Compound	Symmetry	Functional	Result
KTlTcCl6	P-31c	r²SCAN+rVV10 shifted to the HSE06 gap	ordinary refractive index at 589 nm 2.08; n (E ∥ c, λ = 589 nm) 2.07
Ba6Pd2Au	C2/m	r²SCAN+rVV10	single-crystal elastic constant C11 18.0 GPa; single-crystal elastic constant C12 10.8 GPa; single-crystal elastic constant C13 9.8 GPa; single-crystal elastic constant C22 27.3 GPa; single-crystal elastic constant C23 8.7 GPa; single-crystal elastic constant C33 22.2 GPa